{"formula": "amorphous phase of In-Ga-Zn-O with 1:3:6 cation stoichiometry", "case": "In atom (bonded to 6 O at 2.03 to 2.49 Å), defect-free quenched configuration #4", "xc": "HSE06 on r2SCAN geometries", "remark": "such values missed their lab check, which had only other elements; a learned potential made the glass; the sign means little, as η is near 1", "quadrupole coupling C_Q of ¹¹⁵In [MHz]": 377}
{"formula": "amorphous phase of In-Ga-Zn-O with 10:1:1 cation stoichiometry", "case": "In atom (bonded to 6 O; 3.97 Å from the defect) at an O vacancy holding two H (charge 0; as two H on metals; the missing O was bonded to 3 In and 1 Zn; nearest metals In at 2.1 Å, In at 2.2 Å, Zn at 2.3 Å, In at 3.1 Å and In at 3.2 Å)", "xc": "HSE06 on r2SCAN geometries", "remark": "such values missed their lab check, which had only other elements; a learned potential made the glass", "quadrupole coupling C_Q of ¹¹⁵In [MHz]": 194}
{"formula": "a-InGaZnO₄ cooled at a rate of 270 × 10¹² K/s", "case": "In atom (bonded to 6 O at 2.08 to 2.37 Å), defect-free quenched configuration #6", "xc": "r2SCAN with semicore states", "remark": "such values missed their lab check, which had only other elements; a learned potential made the glass", "quadrupole coupling C_Q of ¹¹⁵In [MHz]": 238}
{"formula": "amorphous In-Zn oxide (In:Zn = 1:3)", "case": "In atom (bonded to 5 O; to 6 O without the defect; 2.68 Å from the defect) at interstitial H (charge +1; as a hydroxyl; nearest metals Zn at 2.4 Å, Zn at 2.5 Å, Zn at 2.6 Å, In at 2.7 Å and Zn at 2.8 Å)", "xc": "r2SCAN meta-GGA", "remark": "such values missed their lab check, which had only other elements; a learned potential made the glass; includes a lasting rearrangement of the glass", "quadrupole coupling C_Q of ¹¹⁵In [MHz]": -241, "field-gradient asymmetry η": 0.60}